Simulation summary

DFT-r2SCAN gives calcium incorporated on the silicon sublattice (CaSi) in C1 N4 Si2 (Aea2) (remark: this charge state isn't settled) a distance from the Ca atom to its nearest neighbour, N (charge +4) of 2.43 Å, a displacement of the Ca atom from the lattice site (charge +4) of 3.60 Å, a distance from the Ca atom to its nearest neighbour, N (charge +1) of 2.33 Å, a displacement of the Ca atom from the lattice site (charge +1) of 1.86 Å, a distance from the Ca atom to its nearest neighbour, N (charge -1) of 2.22 Å and a displacement of the Ca atom from the lattice site (charge -1) of 0.78 Å.